{"compound": "Ge4SSe3", "space_group": "P21/m, no. 11", "system": "2D slab, number of layers: 3", "method": "DFT-HSE06", "calculated minimum direct band gap [eV]": 1.678, "hole effective mass (harmonic mean over directions) [m0]": 0.412}